Simulation summary

Task: estimate the r2SCAN+rVV10 result for KMgCl3 (potassium magnesium chloride) (P6_3/mmc).
Answer: magnetic moment 0.0 μB per atom

Q: What does r2SCAN+rVV10 give for BiCuW2O8 (P-1)?
A: The density is 8.14 g/cm³, the energy above competing phases is 33 meV/atom and the cohesive energy is 5.77 eV/atom.